First-principles data

compound; symmetry; system; functional; remark; result
Hf3GeO8; #121; O interstitial; r²SCAN with HSE06 band edges; -; "(2+/+) thermodynamic transition level above the valence band edge 0.54 eV; (2+/+) thermodynamic transition level below the conduction band edge 5.84 eV; (+/0) thermodynamic transition level above the valence band edge 0.93 eV; (+/0) thermodynamic transition level below the conduction band edge 5.45 eV; (0/2-) thermodynamic transition level above the valence band edge 2.53 eV; (0/2-) thermodynamic transition level below the conduction band edge 3.85 eV"
MnPdSb4 (101); #10; terminated by Sb over Sb and MnPd; DFT (r2SCAN); -; surface energy σ 0.79 J m-2
Ca5Si2N6; C2/m; P on Si's site, site 4i at 0.35 0 0.93, in the growth that favours it most; r²SCAN with HSE06 band edges; further charges may be stable; "defect formation energy of the +1 charge state for EF at the valence band edge -1.56 eV; defect formation energy of the -1 charge state for EF at the valence band edge 3.85 eV"
KMo6S8 (10-11); #148; terminated by K over S and, on the other side, terminated by S over MoS; DFT (r2SCAN); -; "mean surface energy γ 0.41 J m-2; directionally averaged mean tensile surface stress f 0.0 N/m"